Calculated properties

* C$_6$H$_3$Cl$_3$ [#15], biaxial ε$_∥$ = -1.6%, (001) plane: rVV10 (remark: doubtful) conduction-band effective mass 2.87 m₀